Within harmonic transition-state theory on rev-vdW-DF2, the reaction CH3CH(CH3)OH* → CH3CH(CH3)O* + H* on Mo(110) precovered with 2.3 (EtCp) per nm² (1.75 nm² cell) (remark: this method missed its lab check on clean surfaces' barriers; any barrier to entering the layer is left out; may be too fast, as any rise to the separated fragments isn't counted) is found to have a log10 of the reaction probability per collision from the gas (300 °C, if the layer doesn't block it) of -0.6.